Simulation summary

| Compound | Symmetry | Case | Theory | Result |
|---|---|---|---|---|
| Cu2RuO5 | I4mm | - | r2SCAN+U+rVV10 | V/N 15.9 Å^3/atom |
| Rb2HgSnTe4 | I-42m | - | r2SCAN+rVV10 | bulk modulus B 20 GPa |
| PrNiIn(11-21) | P-62m | - | RPBE | adsorption energy of intact H2S (RPBE) -0.33 eV |
| As4Se3 | R-3m | - | r2SCAN+D4 | degree of elongation of the equilibrium particle shape 1; degree of flatness of the equilibrium particle shape 2.81; fraction of the Wulff shape covered by the predominant {hkl} family 55 %; mean surface energy of the equilibrium morphology 0.27 J/m2; formation energy of a 5 nm nanoparticle -0.004 eV atom⁻¹; sphericity of the Wulff shape 0.77 |
| Ga3AsTeSe2 | Cm | - | r2SCAN+rVV10 | rigidity modulus 28 GPa; tensile modulus 71 GPa |
| CoPt2 | I41/amd | interstitial F | DFT (r2SCAN) | E_bind (single F interstitial) 0.13 eV; relaxation volume Ω_rel of an interstitial fluorine atom 13.8 Å3; change in total magnetic moment of the cell on adding one F atom 0.66 μB |
| Ba2CaMgAl2F14 | C2/c | - | hybrid DFT (HSE06) | calculated Eg 9.87 eV |
| Ca2CdBi2 | Cmc21 | - | r2SCAN+rVV10 | ΔHf -0.81 eV atom⁻¹ |
| V | Pm-3n | - | DFT (r2SCAN) | ΔHf 0.04 eV atom⁻¹ |
| NaPr2NbO6 | P21/c | - | DFT (r2SCAN) | V/N 13.6 Å^3/atom |
| Zn12SnSi5O24 | P1 | - | r2SCANh | V/N 12.7 Å^3/atom |
| Y(SeH)2Br(201) | P21/m | - | DFT (r2SCAN) | specific surface energy 0.08 J/m2 |
| SrHf(PO4)2 | C2/m | - | hybrid DFT (HSE06) | calculated Eg 6.63 eV |
| Sb16Te3 | R-3m | - | r2SCAN+D4 | density ρ 6.51 g/cm³; decomposition energy (negative if stable) 5 meV atom⁻¹; density of states at the Fermi level 0.05 per eV per atom |
| Sc16AgAl47 | I4/mmm | - | DFT (r2SCAN) | V/N 17.1 Å^3/atom |
| Sc2AgSe | P63/mmc | - | hybrid DFT (HSE06) | calculated Eg 0.00 eV |
| Mg3HgS4 | P-43m | - | PBE0 | ΔHf -1.25 eV atom⁻¹ |
| Bi3Cu4InW8O32 | P-1 | - | DFT (r2SCAN) | bulk modulus B 93 GPa |
| rock-salt YBi(100) | - | - | r2SCAN+rVV10 | work function Φ 4.00 eV |
| Zr4PdGa | P4/mcc | - | DFT (r2SCAN) | bulk modulus B 121 GPa |
| BaLa2In2O7(001) | P42/mnm | - | DFT (r2SCAN) | specific surface energy 0.97 J/m2 |
| CaPdAl(100) | Pbcm | - | DFT (r2SCAN) | work function Φ 2.63 eV |
| HfTaN3 | Pnma | - | hybrid DFT (HSE06) | calculated min. direct gap 0.54 eV; bandgap calculated with spin–orbit coupling (SOC) 0.56 eV; density ρ 12.69 g/cm³; decomposition energy (negative if stable) 72 meV atom⁻¹ |
| Sc6GeTe5 | C2/m | - | DFT (r2SCAN) | ΔHf -1.29 eV atom⁻¹ |